* AbC CbA-stacked bilayer HfS₂ with antiparallel layer orientation, biaxial strain ε = +2%, site order: bottom to top, uppercase = anion: LDA (remark: not checked against measurements) ΔE vs. AbC AcB stacking 46.98 meV per unit cell, vertical distance between the nearest atomic planes of adjacent layers 3.388 angstrom
* gas-phase dissociative electron attachment e⁻ + BMe2(O2CH) → BMe2 + O2CH⁻: PBE0-D3(BJ)//ωB97X-D3(BJ) (remark: not checked against measurements) thermodynamic threshold energy at 0 K 2.13 eV
* low-density amorphous InGaZnO₄ (5.24 g/cm³), O atom (neighbours In at 2.13 Å (which has 5 O), In at 2.16 Å (5 O), In at 2.17 Å (4 O), In at 2.23 Å (6 O); 3.47 Å from the defect) at an O vacancy (charge +1; the missing O was bonded to 1 In and 2 Zn; nearest metals Zn at 2.0 Å, In at 2.2 Å, Zn at 2.9 Å, Ga at 3.1 Å and Ga at 3.3 Å): HSE06 on r²SCAN geometries (remark: a learned potential made the glass; it may ionize in a larger cell; this form is never the stable one in HSE06) s contribution to the local spin moment in the PAW sphere 0.012 electrons, p-orbital spin population in the atom's PAW sphere 0.022 electrons
* amorphous InGaZnO_x (In/Ga/Zn molar ratio 1/3/6), O atom (bonded to 1 In, 1 Ga and 2 Zn; 3.46 Å from the defect) at an O vacancy holding one H (charge -1; as H on metal; the missing O was bonded to 2 Ga and 2 Zn; nearest metals Ga at 1.3 Å, Zn at 1.8 Å, Zn at 2.0 Å, Zn at 3.1 Å and Ga at 3.6 Å): HSE06 on r²SCAN geometries (remark: such values missed their lab check; a learned potential made the glass; metals trap two of the electrons, and in HSE06 such forms are almost never as stable as charge +1; includes a lasting rearrangement of the glass; the sign means little, as η is near 1) ¹⁷O QCC (C_Q) -1.03 MHz
* reaction Ru(EtCp)2(g) + 1/2 [AlCl3]2(g) + 13/2 H2(g) → RuAl(s) + 7 C2H4(g) + 3 HCl(g): rev-vdW-DF2 (remark: this method missed its lab check, putting depositions too far uphill) electronic energy of reaction 4.74 eV, free energy of reaction, ΔGr, at 200 °C and a partial pressure of 1 bar for each gas 2.70 eV, free energy of reaction, ΔGr, at 300 °C and a partial pressure of 1 bar for each gas 2.18 eV, free energy of reaction, ΔGr, at 400 °C and a partial pressure of 1 bar for each gas 1.69 eV
* O at the coincidence interface of Cu(111) with O-terminated α-Al2O3(0001), A = 0.72 nm² per solute, coincidence lattice of 13:4 surface meshes, azimuthal rotation 13.9°, Al₂O₃ strained by -4.2% and -4.2%: PBEsol (remark: the same calculation in r2SCAN missed its lab check; an idealized interface, with no sites tried inside the Al2O3; the conductor would break within itself first; the fracture surfaces are metastable; the bare oxygen-rich face may have a lower form) Rice-Wang change in cleavage work per impurity atom (negative when embrittling), impurity left on the Cu side of the cleaved interface -1.23 eV
* In atom inserted into amorphous Si₃N₄, in charge state +1, EF = (E_VBM + E_CBM)/2, averaged over the most favourable site per cell: r2SCAN (remark: not checked against measurements; a learned potential made the glass; the guest binds to a flaw of the glass in some cells; the glass settled further in some cells) heat of solution relative to bulk In 1.45 eV, incorporation energy relative to an isolated In atom -0.95 eV
* wurtzite GaN (P63mc), Si on Ga's site next to a vacancy of Ga, charge 0, spin 1, about C1 symmetry, nucleus: Ga with 4 N at 1.93 to 1.95 Å, 3.89 Å from the atom with the most spin: DD-PBE0 on HSE06 geometries (remark: the ground state is unsure) ⁶⁹Ga quadrupolar coupling constant CQ 9.54 MHz, N↑ − N↓ in the atom's Voronoi cell -0.001 electrons
* NCHO + O → NCO + OH reaction with all species adsorbed on Cu(111): harmonic transition-state theory on rev-vdW-DF2 (remark: this method missed its lab check on barriers) log10 k_fwd (s⁻¹ per site, unit coverages) at 200 °C 2.4, log10 k_fwd (s⁻¹ per site, unit coverages) at 300 °C 4.3, log10 k_fwd (s⁻¹ per site, unit coverages) at 400 °C 5.7, log₁₀(k_−1/s⁻¹), reverse step, per site with θ = 1 for each reacting adsorbate, T = 300 °C -5.9
* the aqueous equilibrium [Fe(H2O)6]³⁺ + C3H6NO2⁻ ⇌ [Fe(C3H7NO2)(OH)(H2O)4]²⁺ + H2O, ligand, in any protonation state: β-alaninate: r²SCAN-D4/SMD//B3LYP-D4 with no outer waters (remark: the same calculation in ωB97M-V/SMD missed its lab check; the method's mean absolute error on like measurements is 8.8 log units) log10 of the complex formation constant at 25 °C 27.9
* B(OH)₂-OSi(OH)₃ + H₃PO₄ reaction in water (B–O cleavage, borosilicate glass cluster model), extra explicit waters: 3, etchant: 1 M, mechanism: associative: ωB97M-V/C-PCM//B3LYP-D4 (remark: this method missed its lab check) Gibbs free energy barrier at 25 °C (largest rise from the reactants or any preceding minimum) 47.0 kJ/mol, log10 of the pseudo-first-order Eyring rate constant per bond in s⁻¹ at 25 °C and 1 mol/L etchant 4.6
* fluorinated wurtzite ZnO(10-10), with 11.9 F per nm², reaction Zn(CO)* + 2 F* → Zn vacancy + ZnF2(CO)(g) at a top Zn atom (originally bonded to 4 F and 1 O), 1.34 nm² cell: r²SCAN+rVV10 (remark: not checked against measurements; the surface is metastable, as it has a lower form) E_des(etch product) 2.84 eV
* Ta at the symmetric Σ5 (310)[001] tilt GB in Mo (bcc), substitutional (Mo replaced), solute loading 6.37 atoms per nm²: r²SCAN + Landauer transport (remark: this method missed its lab check on pure metals' clean boundaries; the solute hardly binds there; the solute's site lies off the boundary plane; may not be converged) impurity-induced excess boundary resistance (resistance × area) 0.181 fΩ m², specific resistance (resistance × area) 0.849 fΩ m², average reflection probability R 51.0 %, Landauer–Büttiker conductance per unit area 0.6012 ×10¹⁵ S/m²
* TiI4 adsorbed on Si(100)-(2×1), with one OH and one H on each dimer, and every OH on the same side of the row, coverage 0.85 per nm², intact: r²SCAN+rVV10 surface preparation energy (distortion to the adsorption geometry) 0.26 eV, molecular deformation energy on adsorption 0.58 eV, interaction energy between the distorted adsorbate and distorted surface -1.62 eV, nonlocal dispersion contribution to the adsorption energy -0.54 eV, change in zero-point vibrational energy on adsorption 0.01 eV, highest adsorbate harmonic frequency 309 cm^-1
* gaseous InMe2(OMe)⁻, doublet, anion of: methoxodimethylindium: ωB97X-D3(BJ) ZPE 2.976 eV
* the reaction CH3NC(CH3)NCH* → CH3NC(CH3)NC* + H* on Al/Rh-terminated RhAl(110): harmonic transition-state theory on rev-vdW-DF2 (remark: this method missed its lab check on barriers) log₁₀ of the forward rate constant kf (s⁻¹) at 200 °C 4.2, log₁₀ of the forward rate constant kf (s⁻¹) at 300 °C 5.8, log₁₀ of the forward rate constant kf (s⁻¹) at 400 °C 6.9, log₁₀(k_−1/s⁻¹), reverse step, per site with θ = 1 for each reacting adsorbate, T = 300 °C 4.2
* ZnO (wurtzite), Li content 16.7% and Sc content 16.7% of cation sites, no applied stress, one SQS realization with cell contents Zn₃₂Li₈Sc₈O₄₈: r²SCAN+rVV10 effective coordination number of O 4.0, mean O bond length 1.979 angstrom
* clean (0001) facet of Ru, reaction Hf(NEtMe)4 → C12H31HfN4* + H* (by C-H scission; Hf(NEtMe)4 = tetrakis(ethylmethylamido)hafnium) at a full inhibitor layer of 3-hexyne (bound by hexyne → C6H9* + ½ H2; 3.2 per nm²), A = 1.57 nm², P = 10 Pa: transition-state theory on r²SCAN+rVV10 (remark: not checked against measurements; with estimated vibrations) kB T² d ln k/dT for the reaction from the adsorbed state at 250 °C 1.76 eV, log10 of the prefactor of the reaction from the adsorbed state in s⁻¹ at 250 °C 9.7, log10 of the first-order rate constant for reaction of the adsorbed species, in s⁻¹, at 250 °C -7.2, log10(k_rev/s⁻¹) at 250 °C 6.3, log10 of the reaction probability at 250 °C -20.6
* gaseous Cu(NH2)(acac), name: (acetylacetonato)(amido)copper: B2GP-PLYP-D3(BJ)//ωB97X-D3(BJ) (remark: not checked against measurements; a ground state's spin is unsure) adiabatic ionization energy 7.93 eV
* an O vacancy in amorphous In-Ga-Zn oxide (In:Ga:Zn = 2:1:1), mean over samples: DD-PBE0 (remark: a learned potential made the glass; not checked against measurements) Em (long-range, from the deepest site), q = +2 1.32 eV
* gas-phase dissociative ionization e⁻ + MnMe(CO)2 → MnMe(CO) + CO⁺ + 2 e⁻: CCSD(T)//ωB97X-D3(BJ) (remark: not checked against measurements; spin-contaminated; a structure keeps a stray imaginary mode) thermodynamic threshold energy at 0 K 14.57 eV
* Li2PdAl (F-43m), (111) top surface, current along [10-1], single crystal with fully diffuse surfaces: r²SCAN + a Boltzmann size-effect model (remark: not checked against measurements; its bulk resistivity comes from a calculation that missed its lab check) 295 K resistivity of a 5 nm-thick film 15.3 micro-ohm cm, 295 K resistivity of a 10 nm-thick film 11.4 micro-ohm cm, 295 K resistivity of a 20 nm-thick film 9.34 micro-ohm cm
* an isolated pair of neutral Ge and Tc atoms, lowest electronic state found, relative to the separate atoms: scalar-relativistic Hartree-Fock (remark: not checked against measurements) potential energy of interaction with the atoms 1.3 Å apart 44.02 eV, potential energy of interaction with the atoms 1.4 Å apart 28.84 eV, potential energy of interaction with the atoms 1.5 Å apart 18.60 eV, potential energy of interaction with the atoms 1.6 Å apart 11.80 eV, potential energy of interaction with the atoms 1.8 Å apart 4.516 eV, potential energy of interaction with the atoms 2 Å apart 1.141 eV
* wurtzite GaN with Ca on 16.7% of the cation sites and Hf on 16.7% of the cation sites, stress-free, one quasi-random Ga32Ca8Hf8N48 cell: LDA (remark: the same calculation in HSE06 missed its lab check) calculated VBM–CBM gap (counting any defect levels) 1.44 eV
* gas-phase dissociation SiEt2Cl → SiEt2 + Cl: r²SCAN-D4//ωB97X-D3(BJ) (remark: not checked against measurements) BDE(0 K) 4.12 eV
* non-crystalline Si₄O₅N₂, reaction Si-O + H2O → Si-OH + H-O of one molecule with one Si-O bond, single typical site: bond length 1.62 Å, Si under attack with 3 O and 1 N neighbors, departing O with 2 Si neighbors and a bond angle of 124°: r²SCAN+rVV10 (remark: a learned potential made the glass; the attacked bond doesn't fully break) calculated Γ-point band gap of the product supercell 4.85 eV
* amorphous SiO₂ surface with an OH density of 4.1 nm⁻², reaction O-H* + RuCpEt(CO)2 → O-RuEt(CO)2* + CpH (RuCpEt(CO)2 = dicarbonyl(cyclopentadienyl)(ethyl)ruthenium) at a full inhibitor layer of (dimethylamino)trimethylsilane (bound by SiMe3(NMe2) + H* → SiC3H9* + C2H7N; 2.8 per nm²), slab cell with a surface area of 1.45 nm²: optB88-vdW//r²SCAN+rVV10 (remark: not checked against measurements; one patch of a glass that a learned potential made; the separated products may be too high; the slab has a lower form) reaction energy including product desorption, relative to the separated reactants 2.44 eV
* isolated neutral He–Fe atom pair, lowest state identified, atoms colliding head-on, vs. initial relative kinetic energy: scalar-relativistic Hartree-Fock (remark: not checked against measurements) r_min(E = 1 eV) 1.910 angstrom, r_min(E = 3 eV) 1.422 angstrom, r_min(E = 10 eV) 1.073 angstrom, r_min(E = 30 eV) 0.795 angstrom, r_min(E = 100 eV) 0.538 angstrom, r_min(E = 300 eV) 0.3644 angstrom
* β-trisilicon tetranitride, N vacancy adjacent to Ge substituting for Si, charge state -1, at the N site coordinated by 3 Si at 1.73–1.74 Å: r2SCAN (remark: the vacancy's electrons may be shared out unevenly) net atomic charge from Bader analysis for one N atom 3.8 Å from the center of the defect -2.35 e
* NiCl₂(10-14) with an extra NiCl₂ formula unit, reaction Ni(py)* + 2 Cl* → NiCl2(py)(g) (py = pyridine) at the added Ni atom (originally bonded to 4 Cl), A = 1.44 nm² per surface cell: r²SCAN+rVV10 (remark: not checked against measurements) E_des(etch product) 2.11 eV
* gas-phase reaction Sn(CF3)Cl3 → SnCl3 + CF3: ωB97M(2)//PBE0-D3(BJ) bond dissociation enthalpy (BDE) at 298 K 242.6 kJ/mol
* Si(OEt)4 adsorbed on hydroxylated anatase TiO2(001), with 4.7 terminal OH per nm², not dissociated, surface concentration 0.78E14 cm-2: r²SCAN+rVV10 (remark: the real surface's reconstruction is left out) surface preparation energy (distortion to the adsorption geometry) 1.68 eV, molecular deformation energy on adsorption 3.48 eV, interaction energy between the distorted adsorbate and distorted surface -6.94 eV, nonlocal dispersion contribution to the adsorption energy -0.94 eV